First-principles data

With hybrid DFT (HSE06), we obtain for lithium hexahydridoplatinate(IV) (space group Fm-3m, no. 225) a calculated band gap of 3.86 eV. With DFT (r2SCAN), we obtain for Sc3O (space group P6_322, no. 182) ((0001) biaxial strain, ε = +1.5%) a calculated band gap of 0.00 eV. With SCAN+rVV10, we obtain for SrFeSn3 (space group I4mm, no. 107) a calculated band gap of 0.00 eV. Calculations on La2Ir3GaSi4 (space group P-4m2) (at 1.5 GPa) with DFT-PBEsol yield a calculated band gap of 0.00 eV. With HSE12s, we obtain for Mg3Pb3Se2Te4 (space group P3m1, no. 156) (lattice fixed to that of Mg3Cd3Se2Te4) a calculated band gap of 0.75 eV. Calculations on Ti4VSe8 (space group C2/m, no. 12) with hybrid DFT (HSE06) yield a calculated band gap of 0.00 eV. Calculations on Au7Al (space group I4/mmm, no. 139) with revTPSS yield a calculated band gap of 0.00 eV. With DFT (r2SCAN), we obtain for Sc2Ni9Ga (space group P4/mmm) (+2.4% biaxial strain in the (001) plane, other dimensions held) a calculated band gap of 0.00 eV. With hybrid DFT (HSE06), we obtain for Be3Zn3S4Te2 (space group P3m1, no. 156) a calculated band gap of 2.36 eV. With SCAN0, we obtain for AgCu2SbS4 (space group I-42m) a calculated band gap of 1.46 eV. Calculations on pyrite-type GeN2 (space group Pa-3) with PBEsol+D3(BJ) yield a calculated band gap of 2.62 eV. With Hartree-Fock, we obtain for monoclinic zirconium dioxide a calculated band gap of 13.98 eV. In the lab, it shows a band gap of 5.83 eV (monoclinic, direct). With DFT (r2SCAN), we obtain for VCr2GaO6 (space group R3, no. 146) (remark: not the ground state) a calculated band gap of 0.81 eV. With SOGGA, we obtain for ScSe3 (space group Cmcm, no. 63) (-1.2% uniaxial strain parallel to [010]) a calculated band gap of 0.00 eV. Calculations on Ge3Si3C4 (space group R3m, no. 160) with DFT (LDA) yield a calculated band gap of 0.00 eV. With CAM-B3LYP, we obtain for PdSeBr (space group C2/m) a calculated band gap of 4.53 eV.